Crystal & Space group & Case & Method & Remark & Result \\
\hline
clean (110) facet of Mo & - & bis(tert-butylimido)bis(dimethylamido)molybdenum adsorbed on a full inhibitor layer of butanal (bound by butanal → C4H7O* + ½ H2; 5.9 per nm²), less one molecule per cell,, 1.54 nm² periodic slab, gas held at 10 Pa & transition-state theory on optB88-vdW//r2SCAN+rVV10 & not checked against measurements; with estimated vibrations & log10 θeq of the intact molecule at 250 °C, neglecting reactions -6.9 \\
rhombohedral aluminum fluoride & - & Li interstitial (Li_i) & r2SCAN meta-GGA & - & net atomic charge of Li from Bader analysis, defect charge state +1 0.93 e \\
amorphous SiO2 with 4.1 OH/nm² & - & reaction O-H* + AlCl3 → O-AlCl2* + HCl at a full inhibitor layer of (dimethylamino)trimethylsilane (bound by SiMe3(NMe2) + H* → SiC3H9* + C2H7N; 2.8 per nm²), 1.45 nm² periodic slab, gas held at 10 Pa & transition-state theory on optB88-vdW//r2SCAN+rVV10 & not checked against measurements; one patch of a glass that a learned potential made; the slab has a lower form; with estimated vibrations & log10(r_net / s⁻¹) per site at 150 °C, competing reactions neglected -4.9; log10(r_net / s⁻¹) per site at 250 °C, competing reactions neglected -4.1; log10(r_net / s⁻¹) per site at 350 °C, competing reactions neglected -3.5 \\
nitrogen-containing SiO2 on the ±(0001) surfaces of 4H-SiC & - & O atom (bonded to 2 Si at 1.66 Å with an angle of 118°; 2.6 Å from the defect's centre; 0.9 Å into the amorphous SiO2 from the interface at the Si face (0001) of 4H-SiC) at an O vacancy (charge 0; 0.9 Å into the amorphous SiO2 from the interface at the Si face (0001) of 4H-SiC) in a stack & r2SCAN ΔSCF on HSE06 geometries & atoms' shifts narrowly missed their lab check; one small model of the interface & O 1s binding energy shift with respect to the same atom without the defect -0.27 eV \\
lanthanum-doped tetragonal Hf0.5Zr0.5O2 (P42/nmc), 6.25% of cation sites, with O vacancies on 1.56% (compensating) plus 1.56% (uncompensated) of O sites & - & σ = 0, single SQS configuration, Hf15Zr15La2O62 & r2SCAN meta-GGA & not checked against measurements; the tetragonal cell is distorted, and is tetragonal only on average; the cell is held, and may deform if free & orientationally averaged ε∞ 5.04 \\
cubic Ni3Si (trinickel silicide) & Pm-3m & H interstitial (H_i), most favorable position, H 6-fold coordinated by Ni, with respect to H in gaseous H2 & r2SCAN meta-GGA & not checked against measurements & energy of solution ΔE_sol (ZPE not included) -0.12 eV; E_sol (with ZPE) -0.07 eV \\
zinc-blende GaAs & F-43m & Be on Ga's site & DD-RSH-CAM & this method missed its lab check & maximum stable charge state 0.00 e; lowest value of q among the stable charge states -1 e \\
removal of one hydrogen atom from an isolated SiHF2I molecule to leave SiF2I & - & - & CCSD(T)//ωB97X-D3(BJ) & not checked against measurements & BDE(0 K) 3.99 eV \\
amorphous InGaZnO4 of low density (5.24 g/cm³) & - & O atom (neighbours Ga at 1.86 Å (which has 4 O), Ga at 1.90 Å (4 O), Zn at 2.03 Å (4 O), Zn at 2.27 Å (4 O)), defect-free, quenched sample 7 & r2SCAN meta-GGA & not checked against measurements; a learned potential made the glass & initial-state contribution to the O 1s binding energy shift from the average over O atoms in the defect-free film 0.63 eV \\
amorphous HfO2 with 6.7 OH/nm² & - & reaction O-[C4H12NSi]* + HfCp(NMe2)3 → O-Hf(C5H5)(NMe2)2* + [C4H12NSi]NMe2 (HfCp(NMe2)3 = (cyclopentadienyl)tris(dimethylamido)hafnium) at a full inhibitor layer of bis(dimethylamino)dimethylsilane (bound by SiMe2(NMe2)2 + H* → SiC4H12N* + C2H7N; 1.7 per nm²), less one molecule per cell,, 1.19 nm² periodic slab, gas held at 10 Pa & transition-state theory on ωB97M-V//r2SCAN+rVV10 & not checked against measurements; from a constrained structure, not a true saddle; one patch of a glass that a learned potential made; with estimated vibrations & log10 of the first-order rate constant for reaction of the adsorbed species, in s⁻¹, at 250 °C -11.1 \\
single gas-phase pair of neutral Ta and Os atoms & - & lowest potential curve found, separated-atom asymptote set to zero & scalar-relativistic LDA & not checked against measurements; lacks spin-orbit coupling, which matters here & interaction energy ΔE_int at 1.1 Å 155.3 eV; interaction energy ΔE_int at 1.2 Å 89.96 eV; interaction energy ΔE_int at 1.3 Å 50.06 eV; interaction energy ΔE_int at 1.4 Å 25.58 eV; interaction energy ΔE_int at 1.5 Å 10.63 eV; interaction energy ΔE_int at 1.6 Å 1.641 eV \\
individual W atom on a free-standing 1H-TaS2 membrane with a single-atom Ta vacancy & - & - & rev-vdW-DF2 & the same calculation in r2SCAN+rVV10 missed its lab check & adsorption energy at the most stable site, relative to the isolated atom (positive = bound) 13.45 eV; E_f at the lowest-energy site (μ_W = bulk W) -4.71 eV; energy change from an adatom on the pristine sheet to the most stable site -7.19 eV \\
Ir(111) with one in four surface atoms substituted by Cr & - & - & r2SCAN+rVV10 & the program warned about an electronic state; the added element's arrangement is assumed & vacuum work function 5.42 eV \\
gaseous SnMe2(CF3) & - & name: dimethyl(trifluoromethyl)tin & binary-encounter-Bethe (BEB) theory on Hartree-Fock orbitals with an ωB97M-V threshold & not checked against measurements & Maxwellian electron-impact ionization rate coefficient at Te = 2 eV 3.9e-16 m³/s; Maxwellian electron-impact ionization rate coefficient at Te = 3 eV 2.6e-15 m³/s; Maxwellian electron-impact ionization rate coefficient at Te = 5 eV 1.6e-14 m³/s; Maxwellian electron-impact ionization rate coefficient at Te = 10 eV 8.3e-14 m³/s \\
initially unpassivated copper (110) surface with iodine adsorbed to an areal density of 5.6 atoms/nm² & - & removal of one surface atom as CuI2(g), 0.72 nm² supercell & rev-vdW-DF2//r2SCAN+rVV10 & not checked against measurements; an upper bound & ΔE_removal at the most favorable site found, with any ligands drawn from the surface 4.63 eV \\
4-cation-layer free-standing (0001) slab of hexagonal wurtzite ZnO (P63mc) & - & bare, faces named by its polarization as cut & r2SCAN+rVV10 & not checked against measurements; the film left that phase as it relaxed, and what it became depends on the search & average net cation charge from Bader analysis in cation layer 1, counted from the face with positive bound charge 1.27 e; average net cation charge from Bader analysis in cation layer 2, counted from the face with positive bound charge 1.28 e; average net cation charge from Bader analysis in cation layer 3, counted from the face with positive bound charge 1.28 e; average net cation charge from Bader analysis in cation layer 4, counted from the face with positive bound charge 1.27 e \\